Simulation summary

* the reaction SiBrCH3* → SiCH3* + Br* on Si-terminated hexagonal MoSi2(10-11): harmonic transition-state theory on optB88-vdW//rev-vdW-DF2 (remark: the same calculation in rev-vdW-DF2 missed its lab check on barriers; the surface itself rearranges; no saddle, as the path falls straight to the products) log10 k_fwd (s⁻¹) at 200 °C 11.6, log10 k_fwd (s⁻¹) at 300 °C 11.7, log10 k_fwd (s⁻¹) at 400 °C 11.8, 300 °C reverse rate constant per site at unit coverages, log10(k/s⁻¹) 7.7
* 2H-tungsten disulphide (P6₃/mmc, No. 194), tantalum at an interstitial site: DD-RSH-CAM (remark: a lower state may be missing; a further charge may be stable; this method missed its lab check) upper limit of the stable charge-state range 2 e, lowest stable defect charge state -1 e
* the Σ43 (335)[1-10] symmetric tilt grain boundary in fluorite NiSi2: PBEsol + Landauer transport (remark: the same calculation in r2SCAN missed its lab check on pure metals' clean boundaries) resistance–area product (RA) 2.88 fΩ m², average reflection probability R 63.6 %, Landauer G/A 0.2208 ×10¹⁵ S/m²
* ionization equilibrium [Ce(SO₄)₂(H₂O)₆]⁻ ⇌ H⁺ + [Ce(SO₄)₂(OH)(H₂O)₅]²⁻ in water, ligand, in any protonation state: sulfate: r2SCAN-D4/SMD//B3LYP-D4 with 12 explicit outer waters (remark: the same calculation in ωB97M-V/SMD missed its lab check; the method's mean absolute error on like measurements is 2.6 log units; Ce's f orbital was held fixed, which can move it by several kJ/mol) −log Ka at 25 °C 11.3
* gas-phase reaction Sc(OtBu)3 + H2O → Sc(OH)(OtBu)2 + tBuOH: transition-state theory on ωB97M-V//PBE0-D3(BJ) (remark: not checked against measurements; the saddle lies below the separated products; the reactants first form a complex; the barrier from the reactants' complex may be much higher) log10 of the pseudo-first-order rate constant in s⁻¹ at 100 Pa of co-reactant and 400 °C 6.3
* amorphous InGaZnO4 of low density (5.24 g/cm³), Zn atom (bonded to 4 O; 3.07 Å from the defect) at an O vacancy (charge 0; the missing O was bonded to 2 Ga and 1 Zn; nearest metals Ga at 1.5 Å, Ga at 1.6 Å, Zn at 1.9 Å, Zn at 3.1 Å and Ga at 3.7 Å): HSE06 on r2SCAN geometries (remark: such values missed their lab check; a learned potential made the glass) electric quadrupole interaction constant C_Q(⁶⁷Zn) 29.6 MHz
* polar orthorhombic (Pca21) ZrO₂ with La on 12.5% of the cation sites and Nb on 12.5% of the cation sites, at zero stress, single quasirandom Zr₂₄La₄Nb₄O₆₄ supercell without domain walls, tensor axes: 1 long axis, 3 along P (P = 0 in fluorite): DFT (LDA) (remark: not checked against measurements) effective thin-film piezoelectric constant d33,f, clamped in plane, along c -5.28 pm/V
* a-In-Zn-O (cation ratio In:Zn = 1:3), nearest metal to an H on metal at an O vacancy holding one H (charge +1): LAK ΔSCF on r2SCAN geometries (remark: not checked against measurements; a learned potential made the glass; without the cell's charged background, about 0.2 eV higher per unit of positive charge; some sites aren't minima in HSE06; some sites include a lasting rearrangement of the glass) average Zn 2p chemical shift at 12 zinc sites from the mean zinc binding energy in the defect-free film 0.35 eV, lowest shift in Zn 2p core-electron binding energy (ΔCEBE) among 12 zinc sites, measured from the zinc mean in the defect-free film 0.02 eV, Zn 2p core-level shift (CLS) from the mean Zn 2p BE of the defect-free film, maximum across the 12 sites that are Zn 1.06 eV
* dissociative electron capture by gaseous NbCl₅(OH₂) to form the NbCl₅⁻ anion and neutral H₂O: PBE0-D3(BJ)//ωB97X-D3(BJ) (remark: not checked against measurements) minimum energy thermochemically required for the reaction at 0 K -2.56 eV
* O-vacancy defect with NH added, near the a-SiO₂/a-InGaZnO₄ heterointerface, 3.3 Å deep in a-InGaZnO₄, measured from interface 1: TASK (remark: one site in one model; a metastable level in HSE06; the glass itself may hold the carrier; the passivant doesn't stay bonded at the defect; includes a wider rearrangement of the stack; an unsure charge correction; the same calculation in HSE06 missed its lab check) +4/+3 trap level above the valence band edge of amorphous InGaZnO₄ 0.77 eV, +3/+2 trap level above the valence band edge of amorphous InGaZnO₄ 0.51 eV
* polar orthorhombic (Pca21) Hf0.5Zr0.5O2 with Ge on 6.25% of the cation sites and uncompensated vacancies on 1.56% of the O sites, stress-free, one quasi-random Hf15Zr15Ge2O63 cell, uniform polarization reversal with the polar and spacer layers swapping roles: DFT-PBEsol (remark: not checked against measurements) energy offset of the reversed-polarization state from the starting state, without dopant migration 18.6 meV per formula unit, ½ΔP on switching, c-axis component 45.9 μC/cm²
* MgAl2O4 spinel (Fd-3m), interstitial As: G0W0@r2SCAN + r2SCAN relaxation energies (remark: a lower state may be missing; the host's gap may be too narrow; not converged with the cell's size; not checked against measurements) trap level Et − Ev (0/-) 5.93 eV
* otherwise H-covered 4H-SiC(0001) with bilayer steps, reaction BH3(g) → BH2* + H* (dissociative adsorption; BH2 goes to the C atom and H to the Si atom) at an atom of a step's edge and a top atom bonded to it (bare C and bare Si), 2.62 nm² cell: RPBE//r2SCAN+rVV10 (remark: not checked against measurements; the adsorbed state is at another site) adsorption energy prior to reaction, negative for binding -0.77 eV
* first intermediate in the aqueous cleavage of the Si-C bond of Si(CH2SiH3)2(OH)-CH2SiH3 (a cluster model of SiC or SiCO) by acid hydrolysis with H3O⁺, 3 further explicit waters, etchant at 1 mol/L, dissociative path; at this point: with the bond whole: ωB97M-V/SMD//B3LYP-D4 Si–C(leaving group) Wiberg bond index 0.17, charge of the central Si in Knizia's intrinsic atomic orbital scheme 1.69 e, leaving C atom charge (IAO) -0.92 e
* the reaction Rh(C2H4)2(Cp)* → Rh(cyclo[CCHCHCHCH])(C2H4)2* + H* on Rh(111) precovered with 1.9 (Cp) per nm², 1.57 nm² cell: harmonic transition-state theory on rev-vdW-DF2 (remark: this method missed its lab check on clean surfaces' barriers; any barrier to entering the layer is left out; may be too fast, as any rise to the separated fragments isn't counted) base-10 logarithm of the reaction probability per incident gas molecule at 300 °C, if not blocked by the layer 0.0
* the reaction Ti(N(CH3)2)3(Cp)* → Ti(cyclo[CCHCHCHCH])(N(CH3)2)3* + H* on Si-terminated C54-TiSi2(111): RPBE//rev-vdW-DF2 (remark: the surface itself rearranges; no saddle, as the path falls straight to the products; the reactant is unbound in this method, so this means little) top of the proposed energy profile, referenced to the adsorbed reactant 1.36 eV